First-principles data

## a free-standing (101) film of 8 cation layers cut from polar orthorhombic (Pca21) HfO2, polar axis c, with 3 NH3 taken up on each face per 36 Å² cell
r2SCAN+rVV10 results
remark: not checked against measurements; the bare film is only metastable; it may have no barrier to the lower form; some molecules are loosely bound and turn easily; sensitive to the arrangement of H; only metastable
change in ionisation energy from the bare film (from the bulk band edge, mean of both faces): -1.34 eV

## C54-type TiSi2(001), clean and reconstructed, after N adsorption at 5.1 nm⁻², reaction N(g) → N(surface), 1.57 nm² slab cell
RPBE//r2SCAN+rVV10 results
remark: not checked against measurements; a rebuilt layer, which a real surface needn't reach
mean reaction energy (from zero up to this coverage): -6.05 eV

## diamond-cubic germanium, Co(Ge) center, at the measured lattice, charge -1, spin 1, about C3v symmetry, nucleus: Ge with 4 Ge at 2.44 to 2.45 Å, 6.18 Å from the atom with the most spin, mean of 6 alike
DD-PBE0 on HSE06 geometries results
remark: a mean over unlike nuclei or directions; sensitive to the k-mesh
net spin on the atom (in its Voronoi cell): 0.015 electrons

## reaction Cu(iPr-amd)* + H* → Cu* + HiPr-amd* on Al/Cu-terminated η2-CuAl(001) (axes b < c < a), HiPr-amd: N,N'-diisopropylacetamidine, iPr-amd: N,N'-diisopropylacetamidinate
harmonic transition-state theory on RPBE//rev-vdW-DF2 results
log10 of the forward rate constant in s⁻¹ (200 °C, per site at unit coverages): -2.1
log10 of the forward rate constant in s⁻¹ (300 °C, per site at unit coverages): 0.5
log10 of the forward rate constant in s⁻¹ (400 °C, per site at unit coverages): 2.4
log10 of the backward rate constant in s⁻¹ (300 °C, per site at unit coverages): 6.5

## 1,3-CHD/Rh(100), 1.82 nm² cell, chd: 1,3-cyclohexadiene
RPBE//rev-vdW-DF2 results
remark: not checked against measurements; a forced packing, past saturation
mean adsorption energy per adsorbate (negative if bound) (3.3 per nm²): 0.09 eV

## 4H-silicon carbide in P6_3mc, Sc(Si)–Sc(Si) pair, 4H polytype, charge -1, spin 1/2, on the quasi-cubic site of Si and the quasi-cubic site of Si, about C1 symmetry, nucleus: Sc with 4 C at 2.09 to 2.14 Å, part of the defect, 2.09 Å from the atom with the most spin
PBEsol on HSE06 geometries results
net spin on the atom (in its Voronoi cell): 0.077 electrons

## the reaction 5 Ni(CH2CHCH2)Cp(g) + 8 AlI3(g) + 5/2 H2(g) → Ni5Al3(s) + 5 AlCp(g) + 5 C2H2(g) + 12 I2(g) + 5 CH4(g)
optB88-vdW//rev-vdW-DF2 results
remark: this method missed its lab check, putting depositions too far uphill
electronic reaction energy: 24.61 eV
reaction free energy with each gas at 1 bar (200 °C): 17.06 eV
reaction free energy with each gas at 1 bar (300 °C): 15.56 eV
reaction free energy with each gas at 1 bar (400 °C): 14.08 eV

## the reactant complex of the gas-phase addition W((CH3)3CN)2(N(CH3)2)2 + CH3OH → W((CH3)3CNH)((CH3)3CN)(N(CH3)2)2(CH3O), singlet
ωB97X-D3(BJ) results
entropy at 298 K and 1 bar relative to the separated reactants: -159.3 J/(mol K)
total Hirshfeld charge on the first reactant's atoms: 0.05 e

## product complex of the gas-phase protolysis InCp + HI → InI + CpH, multiplicity = 1
ωB97M-V//ωB97X-D3(BJ) results
remark: not checked against measurements
enthalpy at 298 K relative to the separated reactants: -77.1 kJ/mol

## elementary step CH2CH* → C2H2* + H* at the Al/Ru-terminated (110) surface of RuAl
RPBE//rev-vdW-DF2 results
remark: not checked against measurements
reaction energy (each species adsorbed separately): -0.62 eV

## reactant complex of the gas-phase abstraction SiH(N(CH3)2)3 + OH → SiH(N(CH2)(CH3))(N(CH3)2)2 + H2O, doublet state
ωB97M-V//ωB97X-D3(BJ) results
remark: not checked against measurements
enthalpy at 298 K relative to the separated reactants: -25.4 kJ/mol

## MgO in Fm-3m, Sn on Mg's site, net spin 0 μB at charge +2 and 1 μB at charge +1
DD-r2SCAN results
remark: one charge is never the lowest (negative U); such values missed their lab check
relaxation energy (charge +2, from the geometry of charge +1): 1.82 eV
Huang Rhys factor (charge +2, from the geometry of charge +1): 22
effective phonon energy (charge +2, along the +2/+1 configuration coordinate): 83 meV
relaxation energy (charge +1, from the geometry of charge +2): 1.65 eV
Huang Rhys factor (charge +1, from the geometry of charge +2): 21
effective phonon energy (charge +1, along the +2/+1 configuration coordinate): 77 meV

## amorphous Zr2Al2O7, reaction Zr-O + HBr → Zr-Br + H-O of one molecule with one Zr-O bond, at one 2.17 Å bond picked as typical, with the attacked Zr bonded to 8 O, and the leaving O to 1 Al and 2 Zr at angles of 97° and 112° to the bond, in the product
r2SCAN+rVV10 results
remark: a learned potential made the glass; other bonds change too; the molecule splits at another bond first; the attacked bond doesn't fully break
Bader charge of the attacked Zr: 2.66 e
Bader charge of the leaving O: -1.44 e
Bader charge of the molecule's Br: -0.73 e
Bader charge of the transferred H: 0.62 e

## H interstitial in amorphous In-Al-Zn-O (In:Al:Zn = 3:1:2), mean over samples
HSE06 (relaxed in HSE06) results
remark: a learned potential made the glass; not checked against measurements; the RPA puts such levels lower in energy
transition level below conduction band (+1/-1, between each charge's most stable site, counting only the hydride at -1): -0.90 eV

## gaseous TiI2, name: titanium diiodide
binary-encounter-Bethe (BEB) theory on Hartree-Fock orbitals with an ωB97M-V threshold results
remark: not checked against measurements
total electron-impact ionization cross section at 10 eV: 0.145 Å²
total electron-impact ionization cross section at 12 eV: 1.79 Å²
total electron-impact ionization cross section at 15 eV: 4.82 Å²
total electron-impact ionization cross section at 20 eV: 8.50 Å²
total electron-impact ionization cross section at 30 eV: 12.3 Å²
total electron-impact ionization cross section at 50 eV: 14.2 Å²

## parallel-plate capacitor of wurtzite-type Al0.67Sc0.33N(0001) with both Mo(110) plates grounded, 8 cation planes thick, ordered alloy with zigzag chains of the rarer cation, bcc Mo strained to fit the film, single domain, with Mg in place of all the outermost cations at its top interface, polarized away from the top interface
LDA on r2SCAN+rVV10 geometries results
remark: not checked against measurements
shift of the top interface's electron barrier from the stoichiometric interface's: 0.50 eV

## amorphous In-Ga-Zn-O (In:Ga:Zn = 5:1:6), O atom (bonded to 1 In and 3 Zn; to 1 In and 2 Zn without the defect; 2.78 Å from the defect) at interstitial H (charge -1; as H on metal; nearest metals Zn at 1.7 Å, Zn at 1.8 Å, Zn at 2.9 Å, Zn at 2.9 Å and In at 3.1 Å)
HSE06 on r2SCAN geometries results
remark: such values missed their lab check; a learned potential made the glass; usually not the lowest form at this charge
quadrupole coupling C_Q of ¹⁷O: -3.51 MHz

## ZrO2 in the tetragonal P42/nmc structure with Ca replacing 6.25% of the cations, charge-balanced by vacancies on 3.12% of the O sites, in-plane cell vectors of the polar phase's (001) plane scaled by 0% biaxial strain, own orientation of lowest energy, one special quasi-random Zr30Ca2O62 cell
HSE06 on r2SCAN+rVV10 geometries results
remark: not checked against measurements; the tetragonal cell is distorted, and is tetragonal only on average
calculated band gap (counting any defect levels): 5.52 eV

## amorphous In-Ga-Zn-O (In:Ga:Zn = 2:3:1), O atom (neighbours Zn at 2.01 Å (which has 5 O), In at 2.15 Å (6 O), In at 2.22 Å (4 O), In at 2.28 Å (6 O); 3.53 Å from the defect) at an O vacancy holding one H (charge 0; as H on metal; the missing O was bonded to 1 In, 1 Ga and 1 Zn; nearest metals Ga at 1.9 Å, Zn at 2.0 Å, In at 2.1 Å, In at 3.2 Å and In at 3.2 Å)
LAK on r2SCAN geometries results
remark: not checked against measurements; a learned potential made the glass; it may ionize in a larger cell; this form is never the stable one in HSE06
isotropic ¹⁷O hyperfine coupling: -103 MHz
principal ¹⁷O hyperfine value (smallest in size): -92.0 MHz
principal ¹⁷O hyperfine value (middle in size): -92.0 MHz
principal ¹⁷O hyperfine value (largest in size): -123 MHz

## amorphous InGaO_x (In/Ga = 3/1), O atom (neighbours Ga at 1.98 Å (which has 4 O), Ga at 2.08 Å (5 O), In at 2.24 Å (5 O), In at 2.29 Å (5 O); 2.19 Å from the defect) at an O vacancy (charge +2; the missing O was bonded to 2 In and 1 Ga; nearest metals In at 2.3 Å, Ga at 2.3 Å, In at 2.4 Å, Ga at 3.2 Å and In at 3.4 Å)
HSE06 on r2SCAN geometries results
remark: such values missed their lab check; a learned potential made the glass; includes a lasting rearrangement of the glass
quadrupole coupling C_Q of ¹⁷O: -2.43 MHz
field-gradient asymmetry η: 0.75

## bixbyite indium oxide, Ir(In) center, In site surrounded by 6 O atoms averaging 2.18 Å away, m_tot(q = +3) = 3 μB, m_tot(q = +2) = 2 μB
HISS results
remark: the host itself traps this carrier about as well; this method missed its lab check
transition level above valence band (+3/+2): 0.50 eV
transition level below conduction band (+3/+2): 3.04 eV

## gas-phase reaction Ti(OH)I3 + H2O → Ti(OH)2I2 + HI
PW6B95-D3(BJ)//ωB97X-D3(BJ) results
remark: the same calculation in ωB97M-V missed its lab check on transition metals' reaction enthalpies; a structure keeps a stray imaginary mode
reaction enthalpy at 298 K: 9.6 kJ/mol

## palladium silicide in P-62m, Mn diffusion via vacancies, substitutional on the Pd site, paired with V_Pd
optB86b-vdW on r2SCAN geometries results
remark: not checked against measurements; activation energies built on it missed their lab check
migration barrier (within the (001) plane): 1.25 eV
upper bound on the migration barrier (in all three dimensions): 1.41 eV
top of the highest hop in which the guest moves (above the lowest guest-vacancy pair): 0.98 eV

## oxidative addition reaction Mo(CH2CHCHCH2)2 + SiH2Cl2 → Mo(CH2CHCHCH2)2(SiH2Cl)Cl in the gas phase
PW6B95-D3(BJ)//ωB97X-D3(BJ) results
remark: the same calculation in ωB97M-V missed its lab check on activation energies
transition-state enthalpy at 298 K (relative to the separated reactants, singlet path, step 2 of 2): -121.8 kJ/mol

## SiI3N(CH3)2(ads) → N(CH3)2(ads) + SiI3(ads) on hexagonal MoSi2(10-11) (Si termination)
optB88-vdW//rev-vdW-DF2 results
remark: not checked against measurements; the surface itself rearranges; an adsorbate has partly split
reaction energy (each species adsorbed separately): -1.02 eV

## Hf_In near the a-HfO2/a-In2O3 interface, interface 1, depth 1.6 Å into a-In2O3, 6 oxygen neighbors
TASK results
remark: one site in one model; shallow levels aren't counted
stable charge across the gap of amorphous In2O3: 1 e

## strontium titanate in Pm-3m, cleavage fracture on (111) planes, cubic perovskite, step-terminated cut, periodic cell of 5.52 Å by 9.57 Å in the cleavage plane
r2SCAN+rVV10 on r2SCAN geometries results
remark: not checked against measurements; in r2SCAN the structure is unstable, or nearly so, even before it's strained; may depend on the slab's thickness
relaxed work of separation (both faces together, for the lowest structure found in r2SCAN): 3.28 J/m²

## wurtzite ZnO with Ca on 8.33% of the cation sites, (0001) film at -1% biaxial strain, one quasi-random Zn44Ca4O48 cell, uniform polarization reversal through the layered hexagonal structure
r2SCAN+rVV10 results
mean travel of the anions relative to the cations: 1.292 Å
effective charge of an anion over its travel: -1.98 e

## a-SiO2 functionalized with OH at 4.1 groups/nm², Cl atom (in ClSb; bonded to Sb) of the adsorbed product of the step O-H* + O-SbCl2* → (O)2SbCl* + HCl (earlier: SbCl3 binds at O-H and loses Cl as HCl), areal coverage of 0.69 per square nanometer
r2SCAN+rVV10 results
remark: one small patch, and a learned potential made the glass; the surface is metastable, as it has a lower form; the product may have lower forms
bond length Cl-Sb: 2.35 Å
height above the adsorbate-free surface's top heavy atom: 2.2 Å

## c-silicon, Zn(Si)–Cr(i) pair, charge -1, spin 5/2, about C3v symmetry, nucleus: Zn with 4 Si at 2.28 to 2.45 Å and 1 Cr at 2.48 Å, part of the defect, 2.48 Å from the atom with the most spin
PBEsol on HSE06 geometries results
quadrupole coupling eQVzz/h of ⁶⁷Zn: -29.7 MHz
net spin on the atom (in its Voronoi cell): 0.057 electrons

## As vacancy near the Al2O3/In-terminated InAs(001) interface, 2.0 Å into the InAs from interface 1, its upper cation-terminated (001) face against Al2O3
DFT (r2SCAN) results
remark: one site in one model; one charge is only metastable; a nearby site is lower; a lower state of another sort isn't counted; includes a wider rearrangement of the stack; the defect moves or rebonds away from this site; the same calculation in HSE06 missed its lab check
transition level above valence band of InAs (+2/+1): -0.12 eV
transition level above valence band of InAs (+1/0): 0.86 eV
transition level above valence band of InAs (+1/-1): 0.80 eV

## H interstitial in amorphous In-Sn-Zn-O (In:Sn:Zn = 1:1:1), Fermi energy at EC, chemical potential set by ½H2
DD-PBE0 results
remark: a learned potential made the glass; not checked against measurements
standard deviation over sites of the formation energy (charge +1): 0.19 eV
standard deviation over sites of the formation energy (charge -1, counting only the hydride at -1): 0.54 eV